Computed values

[rev-vdW-DF2] HCOOH* dissociation to CHOH* and O* on the Rh(211) surface with 1.7 preadsorbed EtCp ligands per nm², cell cross-section 1.78 nm^2: stretched O-C bond length in the TS geometry (bond breaking) = 2.04 Å, absolute value of the transition-state imaginary frequency, frozen slab = 333 cm⁻¹, net Bader charge on the adsorbate in the activated complex = -0.61 e, zero-point energy correction to the forward activation energy = -0.04 eV